{"formula": "amorphous Ta2O5 with 4.7 OH per nm², carrying the product of O-H* + Mo(NtBu)2(NMe2)2 → O-Mo(NtBu)2(NMe2)* + HNMe2", "case": "H2 adsorbed, 1.27 nm² cell", "xc": "r2SCAN+rVV10", "remark": "one patch of a glass that a learned potential made; the reference surface relaxed to a lower form; the slab has a lower form", "adsorption-induced change in cell dipole moment, positive with the positive end outward [e Å]": 0.00, "shift in the adsorption energy due to zero-point vibrations [eV]": 0.05, "entropy change upon adsorption within the harmonic approximation, T = 250 °C, p = 1 bar [J/(mol K)]": -72}
{"formula": "bare TiN(100)", "case": "reaction [C4H9S]* + WOCl4 → Cl* + [C4H9S]WOCl3* at a full inhibitor layer of butanethiol (bound by BuSH → C4H9S* + ½ H2; 5.6 per nm²), less one molecule per cell,, 1.78 nm² cell, gas at 10 Pa", "xc": "transition-state theory on optB88-vdW//r2SCAN+rVV10", "remark": "not checked against measurements; from a constrained structure, not a true saddle; other bonds change too; the reference layer relaxed to a lower form; the top may be a constrained point on the way into the layer; with estimated vibrations", "log10 of the reverse rate constant in s⁻¹ at 400 °C": 5.2}
{"formula": "clean (110) surface of tungsten", "case": "reaction [C4H9S]* + Mo(NMe2)4 → NMe2* + [C4H9S]Mo(NMe2)3 (Mo(NMe2)4 = tetrakis(dimethylamido)molybdenum) at a full inhibitor layer of butanethiol (bound by BuSH → C4H9S* + ½ H2; 6.1 per nm²), less one molecule per cell,, 1.48 nm² slab cell, gas phase at 10 Pa", "xc": "transition-state theory on r2SCAN+rVV10", "remark": "not checked against measurements; from a constrained structure, not a true saddle; the reference layer relaxed to a lower form; with estimated vibrations", "log10 of the prefactor of the reaction from the adsorbed state in s⁻¹ at 250 °C": 8.6, "log10 of the first-order rate constant for reaction of the adsorbed species, in s⁻¹, at 250 °C": -42.5}
{"formula": "amorphous SiO2 with 4.1 × 10¹⁴ F atoms/cm²", "case": "reaction F* + MoOCl4 → Cl* + MoOFCl3, A = 1.45 nm² per cell", "xc": "optB88-vdW//r2SCAN+rVV10", "remark": "r2SCAN+rVV10 missed its lab check on barriers; a higher saddle may lie on the way; one patch of a glass that a learned potential made; the slab has a lower form", "activation energy from the adsorbed state [eV]": 1.36, "energy of the transition state with respect to the separated reactants [eV]": 0.50}
{"formula": "hydroxylated ZrO2(-111) in the monoclinic phase, with 4.5 bridging OH/nm²", "case": "tricarbonyl(cycloheptatriene)molybdenum adsorbed, A = 1.33 nm² per cell", "xc": "transition-state theory on HSE06-D3(BJ)//r2SCAN+rVV10", "remark": "not checked against measurements; a lower, reacted state exists; includes a rearrangement of the surface", "kB T² d ln k_des/dT for molecular desorption at 250 °C [eV]": 1.11, "log10 of the rate constant for non-dissociative desorption in s⁻¹ at 150 °C": 5.4, "log10 of the rate constant for non-dissociative desorption in s⁻¹ at 250 °C": 7.9, "log10 of the rate constant for non-dissociative desorption in s⁻¹ at 350 °C": 9.6, "log10 of the rate constant for non-dissociative desorption in s⁻¹ at 450 °C": 10.8}
{"formula": "clean (111) surface of copper", "case": "reaction [C6H6O3P]* + HfCl4 → Cl* + [C6H6O3P]HfCl3* at a full inhibitor layer of phenylphosphonic acid (bound by PhPO3H2 → PC6H6O3* + ½ H2; 4.7 per nm²), A = 1.48 nm² per cell", "xc": "r2SCAN+rVV10", "remark": "not checked against measurements; includes a rearrangement of the surface", "ΔEr for forming the adsorbed products from the non-interacting reactants [eV]": 0.28}
{"formula": "bare Cu(111) vs. amorphous Al2O3 at an F density of 7.2 nm⁻²", "case": "initial uptake of tetrakis(ethylmethylamido)hafnium with no inhibitor, p_precursor = 10 Pa", "xc": "transition-state theory on r2SCAN+rVV10 (no better than guessing on published processes)", "remark": "this method missed its lab check on sticking probabilities; first steps on ideal surfaces, not a film's selectivity; one patch of a glass that a learned potential made; the slab has a lower form; this approach missed its lab check on selectivity; uptake on Cu(111) may be too high; uptake on fluorinated Al2O3 may be too high", "log10 uptake-rate ratio, Cu(111) vs. F-terminated Al2O3, at 150 °C": 0.0, "log10 uptake-rate ratio, Cu(111) vs. F-terminated Al2O3, at 250 °C": 0.0, "log10 uptake-rate ratio, Cu(111) vs. F-terminated Al2O3, at 350 °C": 0.0}
{"formula": "amorphous Al2O3 surface bearing 7.2 OH groups per nm²", "case": "WOCl4 adsorbed on a full inhibitor layer of (dimethylamino)trimethylsilane (bound by SiMe3(NMe2) + H* → SiC3H9* + C2H7N; 2.7 per nm²), 1.11 nm² slab cell, gas phase at 10 Pa", "xc": "transition-state theory on rev-vdW-DF2//r2SCAN+rVV10", "remark": "not checked against measurements; one patch of a glass that a learned potential made; the slab has a lower form; with estimated vibrations", "common logarithm of the fraction of sites occupied by the intact molecule at equilibrium at 400 °C, disregarding reactions": -9.5}